Computed values

Formula, Space group, Case, Method, Electron affinity [eV]
silver indium selenide AgInSe2, "Pna2_1, No. 33", "(010) surface, thickness t = 17.1 Å", optB86b-vdW, 5.0